Zr<sub>4</sub>InS<sub>8</sub> (space group F-43m, No. 216)
functional: r2SCAN
inverse volume compressibility: 50.0 GPa

Ga<sub>4</sub>Co (space group Im-3m, No. 229)
functional: r2SCAN
nearest-neighbour Co–Ga distance: 2.38 Å